Calculated properties

ωB97M-V//ωB97X-D3(BJ) gives the gas-phase dissociation GaPhCl2 → GaPhCl + Cl (remark: not checked against measurements) a bond cleavage energy at 0 K of 4.42 eV.
HSE06 on r2SCAN geometries gives an O atom (bonded to 1 Ga and 2 Zn; 3.75 Å from the defect) at interstitial H (charge +1; as a hydroxyl; nearest metals Zn at 2.4 Å, In at 2.5 Å, Zn at 2.8 Å, Zn at 2.9 Å and Ga at 3.2 Å) in low-density a-InGaZnO4 model with ρ = 4.75 g·cm⁻³ (remark: such values missed their lab check; a learned potential made the glass; includes a lasting rearrangement of the glass) a ¹⁷O quadrupolar coupling constant C_Q of 4.87 MHz.
r2SCAN + Landauer transport predicts that Ru-doped Σ5 (210)[001] symmetric tilt grain boundary in fcc Ir (substituting for Ir, 1.21 solute atoms per nm²) (remark: this method missed its lab check on pure metals' clean boundaries; the solute hardly binds there; the solute's site lies off the boundary plane; may not be converged) has a ΔγGB (specific resistance change from the clean GB) of 0.027 fΩ m², an area-specific resistance of 0.483 fΩ m², a mean electron reflectance of 49.8 % and a G/A (Landauer) of 1.032 ×10¹⁵ S/m².
HSE06 on r2SCAN geometries gives an O atom (bonded to 3 In and 1 Zn; 2.79 Å from the defect) at interstitial H (charge -1; as H on metal; nearest metals Zn at 1.6 Å, In at 1.8 Å, In at 3.0 Å, Ga at 3.2 Å and In at 3.2 Å) in amorphous In-Ga-Zn oxide (In:Ga:Zn = 4:1:1) (remark: such values missed their lab check; a learned potential made the glass; usually not the lowest form at this charge) a ¹⁷O quadrupolar coupling constant C_Q of 2.08 MHz.
r2SCAN+rVV10 predicts that bis(ethylcyclopentadienyl)ruthenium adsorbed on a full inhibitor layer of 3-hexyne (bound by hexyne → C6H9* + ½ H2; 3.4 per nm²), less one molecule per cell, on bare Co(0001) surface (1.47 nm² cell) (remark: not checked against measurements) has a molecular E_ads, negative for exothermic adsorption of -0.82 eV.
HSE06 on r2SCAN geometries predicts that a Ga atom (bonded to 5 O; 2.82 Å from the defect) at an O vacancy holding one H (charge -1; as H on metal; the missing O was bonded to 3 Ga; nearest metals Ga at 1.8 Å, Ga at 1.9 Å, Ga at 2.3 Å, Zn at 3.1 Å and Zn at 3.2 Å) in a-GaZnO (Ga:Zn = 1:1) (remark: such values missed their lab check; a learned potential made the glass; metals trap two of the electrons, and in HSE06 such forms are almost never as stable as charge +1) has a ⁷¹Ga quadrupolar coupling constant C_Q of -20.4 MHz.
B2GP-PLYP-D3(BJ)//ωB97X-D3(BJ) predicts that the gas-phase dissociative ionization e⁻ + TiCl4(PH3) → TiCl4⁺ + PH3 + 2 e⁻ (remark: not checked against measurements) has a thermodynamic threshold (T = 0 K) of 11.53 eV.
r2SCAN+rVV10 gives the reaction H* + H* → H2(g) (recombinative desorption) at the two atoms of one dimer (Ge-H and Ge-H) on H-covered Si0.5Ge0.5(001)-2×1, strained to the lattice of Si (−2.0%) (2.36 nm² cell) (remark: not checked against measurements; one random arrangement of the alloy; other bonds change too; the surface rearranged as it relaxed) a ΔE_rxn (separated products) of 1.42 eV, an energy of reaction to the adsorbed products (desorption not included) of 1.38 eV and a product desorption energy of 0.04 eV.